Computed values

compound & symmetry & case & method & remark & result \\
\hline
cubic Mo (molybdenum) & Im-3m & Ag impurity on the (110) surface, surface: vicinal (5 4 -1), unreconstructed, step direction: [1-11], terrace width: 11.5 Å, coverage: 1 Ag per 8.1 Å of step, site: step-attached adatom & DFT-PBEsol & - & vertical distance above the unrelaxed step edge 0.00 Å; lateral offset from the unrelaxed step edge toward the lower terrace 2.55 Å; shortest Ag-Mo interatomic distance 2.69 Å \\
RP Ba$_{2}$ZrO$_{4}$ & - & P42/ncm phase, (001) film, biaxial strain of +2% & DFT-PBEsol & not checked against measurements & theoretical electronic band gap 2.92 eV \\
6-atom Cu nucleus on low-cristobalite SiO$_{2}$(101) covered with 4.9 NH$_{2}$ per nm² & - & lowest-energy structure found, unreacted with the surface & DFT-PBEsol & the same calculation in r2SCAN+rVV10 missed its lab check; may include a change of the surface itself; the surface is metastable, as it has a lower form & binding energy per atom relative to isolated adatoms (positive = bound) 1.44 eV; energy cost of splitting off one atom as an isolated adatom 2.02 eV; E$_{f}$/atom, referenced to the bulk metal 1.58 eV; binding energy per atom relative to free atoms (positive = bound) 2.50 eV; E_4 + E_2 − E$_{N}$ (adsorbed clusters, N the total number of atoms) 1.67 eV; E_3 + E_3 − E$_{N}$ (adsorbed clusters, N the total number of atoms) 2.34 eV \\
zinc-blende GeSi & - & (H$_{i}$–Va$_{Si}$) defect complex, chemically ordered alloy, most stable configuration at every charge state & DFT (r2SCAN) & not checked against measurements & algebraically smallest eigenvalue of P$_{ij}$, the elastic dipole tensor, in the 0 charge state (positive if the crystal expands) -12.0 eV; median of the three elastic dipole tensor eigenvalues for the defect with charge 0 (positive when the crystal tends to expand) -1.1 eV; largest principal value of the elastic dipole tensor in charge state 0 (positive for lattice expansion) 4.2 eV \\
a 4-atom Al cluster on θ-TaN(0001), with a full layer of NH in the places of the next N & - & lowest heaped or upright form & DFT-PBEsol & an idealized termination & minimum Al–Al distance within the cluster 2.64 Å; shortest distance to a surface N atom 1.91 Å; total Bader charge of the cluster 4.28 e; total Hirshfeld spin moment of the cluster 0.7 Bohr magnetons; adhesion energy from a single-point free-cluster reference at the supported geometry (positive if bound) 6.65 eV \\
gas-phase ion-pair formation e⁻ + InMe3(OMe2) → InMe3⁻ + Me2O⁺ + e⁻ & - & - & B2GP-PLYP-D3(BJ)//ωB97X-D3(BJ) & not checked against measurements & 0 K thermochemical limit for the reaction 10.18 eV \\
gaseous ReCl4 & - & - & ωB97M-V//ωB97X-D3(BJ) & - & spin multiplicity of the ground state 4 \\
splitting of CHNH$_{2}$* into co-products NH$_{2}$* and CH* on the (111) face of copper & - & - & harmonic transition-state theory on optB88-vdW//rev-vdW-DF2 & the same calculation in rev-vdW-DF2 missed its lab check on barriers & log10(k$_{f}$/s⁻¹) at 200 °C -1.6; log10(k$_{f}$/s⁻¹) at 300 °C 0.8; log10(k$_{f}$/s⁻¹) at 400 °C 2.4; log₁₀(k_−1/s⁻¹), reverse step, per site with θ = 1 for each reacting adsorbate, T = 300 °C 5.3 \\
interstitial K in a-SiCN:H with 39 at.% H & - & charge q = +1, E$_{F}$ − E$_{VBM}$ = E$_{g}$/2, mean of the per-cell minimum-energy sites & PBEsol on r2SCAN geometries & not checked against measurements; the glass is a bond-switching model; the glass settled further in some cells & solution energy with bulk potassium as the reference state -0.70 eV; E$_{sol}$ vs. isolated K atom -1.62 eV \\
1.56 at.% Ga-substituted Ge (Fd-3m, impurity density 6.8×10²⁰ cm⁻³) & - & neutral dopants arranged periodically, fixed undoped r2SCAN cell, without spin-orbit interaction, E$_{c}$ evaluated at L & DFT (r2SCAN) & the same calculation in HSE06 missed its lab check & optical gap widening in a charged cell of the undoped host with as many holes and a uniform negative background 0.644 eV; optical effective mass for the same hole doping modelled by a uniform neutralising background instead of dopants 0.288 m_0; unscreened plasma frequency ħω_p (undoped host, same hole density, compensating jellium) 1.81 eV \\
CH$_{3}$CH$_{2}$CH$_{2}$CH/Ru(10-11) & - & - & rev-vdW-DF2 & some starts fell apart, so it may be short-lived & q$_{Bader}$(ads) -0.37 e; adsorption-induced work function change at a coverage of one adsorbate per 0.93 nm² -0.57 eV; highest unscaled harmonic adsorbate frequency ω$_{max}$ 3005 1/cm \\
O vacancy near the amorphous HfO$_{2}$/amorphous SiO$_{2}$ interface & - & z = 2.7 Å into a-HfO$_{2}$ (z = 0 at interface 1), bonding neighbors: 3 Hf & hybrid DFT (HSE06) & one site in one model; includes a wider rearrangement of the stack; not converged with the cell's size; a lower structure may be missing; this method missed its lab check; includes rebonding & charge transition level above the a-HfO$_{2}$ VBM for +2 → +1, at the fixed geometry of the initial charge state 5.41 eV; E(q = +1, geometry of q = +2) − E(q = +1, relaxed geometry) 1.34 eV; charge transition level above the a-HfO$_{2}$ VBM for +1 → +2, at the fixed geometry of the initial charge state 2.59 eV; E(q = +2, geometry of q = +1) − E(q = +2, relaxed geometry) 1.49 eV; mass-weighted distortion ΔQ (+2/+1) 8.2 amu^½ Å \\
pristine Rh(111) & - & Cl atom (bonded to 3 Rh of the surface) of the adsorbed product of the step MoO2Cl2 → MoO2Cl* + Cl*, surface concentration Γ = 1.01 nm⁻² & PBEsol ΔSCF on r2SCAN+rVV10 geometries & its lab check passed, but had no case like this; the product may have lower forms & Cl 2p3/2 core-electron binding energy (CEBE) from E$_{F}$ on a scale anchored to one measured line 198.65 eV \\
(10-10) slab in vacuum with 6 cation layers cleaved from bulk wurtzite AlN (space group P6_3mc) & - & 2×1 lateral supercell (A = 31 Å²), top and bottom surfaces each carrying 2 NH$_{3}$ & r2SCAN+rVV10 & not checked against measurements & average bond length d$_{avg}$ of surface N coordinated to 4 metal atoms 1.89 Å; mean Bader charge of 4-coordinate nitrogen at the surface -2.41 e; ⟨M–NH⟩ bond length for surface NH shared by 3 metal centers 1.88 Å; average Bader charge of surface NH bonded to 3 cations -1.64 e; mean cation–NH$_{2}$ bond distance for 1-fold coordinated NH$_{2}$ at the surface 1.83 Å; mean Bader charge q$_{B}$ of surface NH$_{2}$ ligands bound to 1 metal centre -0.80 e \\
monoclinic (P21/c) Hf0.5Zr0.5O2 with Bi on 12.5% of the cation sites and compensating vacancies on 3.12% of the O sites & - & stress-free, one quasi-random Hf14Zr14Bi4O62 cell & DFT (LDA) & not checked against measurements & E − E_Pca2_1 -8.8 meV per formula unit \\
amorphous In-Ga mixed oxide with a molar In-to-Ga ratio of 1:1 & - & O atom (neighbours Ga at 1.83 Å (which has 4 O), In at 2.15 Å (6 O), In at 2.17 Å (6 O)), no defects, quench #3, broadening = 1 eV, energy calibrated to expt. ZnO peak & r2SCAN with a full core hole & not checked against measurements; a learned potential made the glass & O K-edge σ$_{abs}$ at peak 1 of 2 1.17 Mb; O K-edge XAS peak cross-section (peak 2 of 2) 0.49 Mb \\
silicon (001) (clean, 2x1 reconstruction) & - & band of the symmetric Si-Cl stretch of Cl bonded to Si (mixed with the motion of the slab's own bonds; Si-Si stretch of Si bonded to two Cl and two Si; one mode per cell) at the reacting site after the step SiCl2(g) → SiCl2* (at the two atoms of one dimer (bare Si and bare Si)), 2.4 nm² per periodic cell & r2SCAN+rVV10 & the product may have lower forms; less sure, as it couples to atoms that were held & participation of the named motion in the band 37 % \\
interstitial H in amorphous InGaZnO4 of low density (5.53 g/cm³) & - & 168-atom sample no. 8 & HSE06 (relaxed in HSE06) & a learned potential made the glass; the activation energy is too high, to judge by measurements & macroscopic migration barrier, highest saddle on the easiest long-range path minus deepest-site energy, q = +1 1.57 eV \\
Si$_{28}$B$_{24}$N$_{54}$C$_{8}$H$_{10}$ model of amorphous SiBCN with 8 at.% hydrogen & - & reaction Si-N + NH3 → Si-NH2 + H-N of one molecule with one Si-N bond, at one 1.74 Å bond picked as typical, with the attacked Si bonded to 4 N, and the leaving N to 1 B and 2 Si at angles of 116° and 121° to the bond, with the molecule beside it, before it reacts & r2SCAN+rVV10 & the glass is a bond-switching model; other bonds change too & attacked-Si Bader charge 3.12 e; Bader charge q(N) of the leaving atom -2.30 e; Bader charge of the nitrogen from the molecule -1.37 e; Bader charge of the transferred hydrogen 0.47 e \\
β-Si$_{3}$N$_{4}$(0001) slab carrying 6.0 OH and 6.0 NH surface groups per nm² & - & reaction O-[C3H9Si]* + HfCl4 → O-HfCl3* + [C3H9Si]Cl at a full inhibitor layer of (dimethylamino)trimethylsilane (bound by SiMe3(NMe2) + H* → SiC3H9* + C2H7N; 2.0 per nm²), in-plane cell area 1.50 nm² & r2SCAN+rVV10 & not checked against measurements; the slab has a lower form & ΔE$_{TS}$ (vs. separated reactants) 1.50 eV; E$_{TS}$ − E$_{IS}$, with the adsorbed state as initial state (IS) 1.85 eV; final-state energy with products adsorbed, relative to reactants at infinite separation 0.45 eV; net reaction energy with reactants and products at infinite separation 0.64 eV \\
heavily bismuth-doped SiGe (F-43m, 1.5×10²¹ dopant atoms/cm³ on 6.25% of the silicon sites) & - & ordered alloy, periodically repeated neutral dopants, lattice constants fixed at the undoped r2SCAN values, no SOC & TASK on r2SCAN geometries & not checked against measurements; the band is ill-defined at some k-points; the sampled k-points may miss some valleys & Fermi level relative to the conduction band minimum 0.365 eV \\
α-cobalt & - & (Va$_{Co}$–Zn$_{Co}$) defect complex, in the most stable geometry along its diffusion pathway & RPBE & a rival form or path lies close; this method missed its lab check & minimum principal component of the elastic dipole tensor (positive = expansive) -1.9 eV; intermediate eigenvalue of the elastic dipole tensor (positive for lattice expansion) -0.3 eV; highest principal component of the elastic dipole tensor, P$_{max}$ (positive for expansion of the host) -0.1 eV \\
CaCu5-type Cu$_{5}$Sr & - & - & PBEsol + Boltzmann transport & the same calculation in r2SCAN missed its lab check & a-axis phonon-limited resistivity at 673 K 29.7 μΩ cm; electron-phonon resistivity at 673 K along [001] 15.5 μΩ cm; orientationally averaged phonon-limited resistivity at 673 K 22.7 μΩ cm \\
free-standing (100) slab of nonpolar orthorhombic (Pbcn) HfO$_{2}$ with 6 cation layers & - & planes indexed in a 4.9 × 5.7 × 5.2 Å lattice, strained by -3% along both in-plane axes, bare surfaces & HSE06 on r2SCAN+rVV10 geometries & not checked against measurements & energy of the bulk counterpart under the same strain above the strain-free bulk P21/c phase 114.3 meV per cation \\